DFT results

Q: What does GGA-PBEsol give for neutral Bi on the Se site (Bi_Se) (site 5 of 6) in KP₂BiSe₆ (P2₁) (40-atom cell, from the pure elements)?
A: The ΔE_f is 1.5 eV.

Q: What does HSE give for Sr substituting for Ca in Ca2RhAgN (P4/mmm) (1 in 12)?
A: The density of electronic states g(E) within roughly 0.4 eV on either side of the Fermi level is 0.314 states/eV per atom.

Task: estimate the HSE result for the (010) surface of Sr₅SnSe₆ (C2/m) (13.1 Å film).
Answer: IP 3.9 eV

Task: estimate the HSE result for a neutral interstitial H atom (Hᵢ) in Li₂SnF₆ (lithium hexafluorostannate) (P4₂/mnm) (36-atom cell, from the pure elements) (remark: doubtful: it includes the strain energy of another functional's geometry).
Answer: ΔE_f 2.3 eV